DFT results

Task: estimate the PET-OMAD-S (machine-learned potential) result for Sr$_{2}$STe (space group No. 166).
Answer: volume per atom 31 Å³/atom